First-principles data

crystal; symmetry; functional; result
K2Mg5Sn3 intermetallic; I4/mmm; GGA-PBEsol; "lattice constant a 4.937 Å; c lattice constant 23.27 Å; density 3.255 g/cm³; nearest-neighbor distance averaged over all atoms 3.080 Å"
PbSi2CGe2; P3m1; PET-MAD-S 1.6 (machine-learned potential); second-order elastic constant C44 39.03 GPa